Simulation summary

formula & space group & functional & magnetic moment per atom [μB per atom] \\
\hline
HfFeRuAl & F-43m & DFT-r2SCAN & 0.00 \\